Simulation summary

rev-vdW-DF2 run on Ru(0001) with adsorbed Ru(PF₂) finished: shortest adsorbate-surface Ru-Ru bond length = 2.38 Å, d_min(P–Ru), adsorbate P to surface Ru = 2.27 Å, length of the Ru–P bond in the adsorbed state = 2.28 Å, maximum F–P bond distance in the adsorbate = 1.63 Å